DFT results

[r²SCAN+rVV10] Sn2Cd2SeTe3 (Pm): hole mass (harmonic mean over directions) = 0.504 m_e